DFT results

Ba2SrCaTe4 (Cmmm) by r2SCAN+D3(BJ) => E_f -2.01 eV per atom
Mg₃ZrPt₄ (Im3̄m) by r2SCAN => E_f -0.91 eV per atom
ordered BeZn₀.₅Cd₀.₅Se₂ (Pc) by WC (remark: doubtful: it includes the strain energy of another functional's geometry) => E_f -0.70 eV per atom
ZrNi₂Cu (P4/mmm) by LDA (remark: doubtful: it includes the strain energy of another functional's geometry) => E_f -0.25 eV per atom
CaGeC (P4/nmm) by SCAN => E_f 0.08 eV per atom
RhCu₂Ga (P4/mmm) by r2SCAN-L (remark: doubtful: it includes the strain energy of another functional's geometry) => E_f -0.30 eV per atom
ordered Zn₀.₅Cd₀.₅AlI₄ (P1) by rVV10 => E_f -0.91 eV per atom
TiRuIr₆ (P4/mmm) by AM05 => E_f -0.34 eV per atom